First-principles data

At the DFT (r2SCAN) level, an interstitial fluorine atom in Y3AlN [Pm-3m, No. 221] shows a binding energy of one added F atom of 4.02 eV, a volume that one added F atom takes up of 5.7 Å³ and a change of the cell's net moment with one F atom added of 0.00 μB.
At the r2SCAN+rVV10 level, an interstitial fluorine atom in Sc3In2Te6 [C2/m, No. 12] shows a binding energy of one added F atom of 3.11 eV, a volume that one added F atom takes up of 19.3 Å³ and a change of the cell's net moment with one F atom added of 0.00 μB.
At the DFT (r2SCAN) level, an interstitial fluorine atom in Sc2InN [P63/mmc, No. 194] shows a binding energy of one added F atom of 3.84 eV, a volume that one added F atom takes up of 10.2 Å³ and a change of the cell's net moment with one F atom added of 0.00 μB.
According to DFT (r2SCAN), an interstitial fluorine atom in Zr3GaC [Cmcm, No. 63] has a binding energy of one added F atom of 3.86 eV, a volume that one added F atom takes up of 6.4 Å³ and a change of the cell's net moment with one F atom added of 0.00 μB.
At the DFT (r2SCAN) level, an interstitial fluorine atom in Hf2TiN [Immm, No. 71] shows a binding energy of one added F atom of 3.23 eV, a volume that one added F atom takes up of 2.9 Å³ and a change of the cell's net moment with one F atom added of 0.00 μB.
According to DFT (r2SCAN), an interstitial fluorine atom in Cu7Ag [Fm-3m, No. 225] has a binding energy of one added F atom of 0.85 eV, a volume that one added F atom takes up of 15.3 Å³ and a change of the cell's net moment with one F atom added of 0.00 μB.
At the DFT (r2SCAN) level, an interstitial fluorine atom in ScHf5 [P-62m, No. 189] shows a binding energy of one added F atom of 4.10 eV, a volume that one added F atom takes up of 6.5 Å³ and a change of the cell's net moment with one F atom added of 0.00 μB.
At the DFT (r2SCAN) level, an interstitial fluorine atom in Lu2Ge2O7 [C2/m, No. 12] (remark: may include the filling of a band) shows a binding energy of one added F atom of 0.63 eV.
At the DFT (r2SCAN) level, interstitial F in Mn3C2 [R-3c] (remark: with a doubt in its output) shows a binding energy of one added F atom of 0.41 eV.
According to DFT (r2SCAN), an interstitial fluorine atom in Mo5B3 [I4/mcm, No. 140] has a binding energy of one added F atom of -1.02 eV, a volume that one added F atom takes up of 9.8 Å³ and a change of the cell's net moment with one F atom added of 0.00 μB.
According to DFT (r2SCAN), interstitial F in TiPt6Ga [P4/mmm] has a binding energy of one added F atom of -0.56 eV, a volume that one added F atom takes up of 16.2 Å³ and a change of the cell's net moment with one F atom added of 0.00 μB.
At the r2SCAN+rVV10 level, an interstitial fluorine atom in TaTe4 [P4/ncc, No. 130] shows a binding energy of one added F atom of 2.02 eV, a volume that one added F atom takes up of -8.3 Å³ and a change of the cell's net moment with one F atom added of 0.00 μB.
According to DFT (r2SCAN), an interstitial fluorine atom in Ti2SiC [P63/mmc, No. 194] (remark: sensitive to the k-mesh) has a binding energy of one added F atom of 2.21 eV.
According to DFT (r2SCAN), an interstitial fluorine atom in ordered NiGe0.5Si0.5 [P21/m, No. 11] (remark: with the framework broken) has a binding energy of one added F atom of 0.13 eV.
At the DFT (r2SCAN) level, an interstitial fluorine atom in Ta4GaC2 [Cmcm, No. 63] shows a binding energy of one added F atom of 0.67 eV, a volume that one added F atom takes up of 10.2 Å³ and a change of the cell's net moment with one F atom added of 0.00 μB.
According to DFT (r2SCAN), interstitial F in Y3Zn7Ga4 [C2/m] has a binding energy of one added F atom of 3.27 eV, a volume that one added F atom takes up of 11.1 Å³ and a change of the cell's net moment with one F atom added of 0.00 μB.
At the DFT (r2SCAN) level, an interstitial fluorine atom in Fe7Co [Im-3m, No. 229] (remark: with a doubt in its output) shows a binding energy of one added F atom of -0.16 eV.
According to r2SCAN+rVV10, an interstitial fluorine atom in Ag2CuSbTe4 [I-42m, No. 121] has a binding energy of one added F atom of 2.55 eV, a volume that one added F atom takes up of 0.5 Å³ and a change of the cell's net moment with one F atom added of 0.00 μB.
At the DFT (r2SCAN) level, interstitial F in Ti3SiN2 [P63/mmc] shows a binding energy of one added F atom of 1.48 eV, a volume that one added F atom takes up of 8.9 Å³ and a change of the cell's net moment with one F atom added of 0.00 μB.
According to DFT (r2SCAN), an interstitial fluorine atom in CuGa5O8 [F-43m, No. 216] has a binding energy of one added F atom of 1.72 eV, a volume that one added F atom takes up of 6.4 Å³ and a change of the cell's net moment with one F atom added of 1.47 μB.
At the DFT (r2SCAN) level, an interstitial fluorine atom in ilmenite LiNbO3 (remark: with the framework broken) shows a binding energy of one added F atom of 0.09 eV.
According to r2SCAN+rVV10, interstitial F in In4As3P [P-43m] (remark: may include the filling of a band) has a binding energy of one added F atom of 2.48 eV.
According to DFT (r2SCAN), an interstitial fluorine atom in HfTaC2 [R-3m, No. 166] has a binding energy of one added F atom of -1.62 eV, a volume that one added F atom takes up of 11.0 Å³ and a change of the cell's net moment with one F atom added of 0.00 μB.
According to DFT (r2SCAN), an interstitial fluorine atom in Zr8N7 [C2/m, No. 12] has a binding energy of one added F atom of 3.28 eV, a volume that one added F atom takes up of 3.5 Å³ and a change of the cell's net moment with one F atom added of 0.00 μB.
At the DFT (r2SCAN) level, an interstitial fluorine atom in Ni2Pt3 [P-1, No. 2] shows a binding energy of one added F atom of 0.18 eV, a volume that one added F atom takes up of 13.1 Å³ and a change of the cell's net moment with one F atom added of 0.89 μB.
At the DFT (r2SCAN) level, interstitial F in La2MgRuO6 [R-3] shows a binding energy of one added F atom of 1.65 eV, a volume that one added F atom takes up of 14.6 Å³ and a change of the cell's net moment with one F atom added of 1 μB.
According to DFT (r2SCAN), an interstitial fluorine atom in Zr4InN2 [Cmcm, No. 63] has a binding energy of one added F atom of 3.03 eV, a volume that one added F atom takes up of 7.3 Å³ and a change of the cell's net moment with one F atom added of 0.00 μB.
According to DFT (r2SCAN), an interstitial fluorine atom in MoN2 [P-6m2, No. 187] has a binding energy of one added F atom of -4.02 eV, a volume that one added F atom takes up of 11.1 Å³ and a change of the cell's net moment with one F atom added of 1 μB.
At the DFT (r2SCAN) level, interstitial F in Y4Si3 [I-43d] shows a binding energy of one added F atom of 3.74 eV, a volume that one added F atom takes up of 10.6 Å³ and a change of the cell's net moment with one F atom added of 0.00 μB.
At the DFT (r2SCAN) level, interstitial F in Ti3Cu2 [I4/mmm] shows a binding energy of one added F atom of 4.11 eV, a volume that one added F atom takes up of 5.7 Å³ and a change of the cell's net moment with one F atom added of 0.00 μB.
According to DFT (r2SCAN), an interstitial fluorine atom in Tb4Pb2C [I4/mmm, No. 139] (remark: 4f moments left out) has a binding energy of one added F atom of 4.04 eV, a volume that one added F atom takes up of 9.1 Å³ and a change of the cell's net moment with one F atom added of 0.00 μB.
At the DFT (r2SCAN) level, an interstitial fluorine atom in Ru7B3 [P63mc, No. 186] shows a binding energy of one added F atom of -0.81 eV, a volume that one added F atom takes up of 11.5 Å³ and a change of the cell's net moment with one F atom added of 0.00 μB.